When chalcostibite copper antimony disulfide (under uniaxial strain of +3.6% in the [100] direction, other dimensions fixed) is calculated with PET-OMat-S (machine-learned potential), the lowest optical phonon at the zone centre (negative if imaginary) is 36.66 cm⁻¹.
We ran PET-MAD-S 1.6 (machine-learned potential) on Ca2HfZrSbP3 [Pm] (at 4 GPa) and found that its lowest optical phonon at the zone centre (negative if imaginary) is 72.91 cm⁻¹.